First-principles data

At the MEAM (force field) level, intermetallic Pt2Al (space group Pnma, No. 62) (+1.5% biaxial strain parallel to (100)) shows an energy relative to the unstrained cell of 6.975 meV/atom and a mean in-plane stress, positive in tension of 5.140 GPa.
According to DFT-PBEsol, V3WTi2C6 (space group C2/m) has a volume of 9.3 Å³/atom.
At the PET-MAD-S 1.6+D3(BJ) (machine-learned potential) level, zinc peroxide (space group Pa-3, No. 205) shows a volume of 9.6 Å³/atom.
According to DFT-PBEsol, intermetallic Fe3CoNi12 (space group P4/mmm, No. 123) has a volume of 10.6 Å³/atom.